Simulation summary

Formula; Symmetry; System; Theory; Remark; Solution energy at the highest saddle point, relative to bulk Fe [eV]
cubic tantalum; Im-3m, cubic; migration of the iron interstitial; r²SCAN; not checked against measurements; 3.25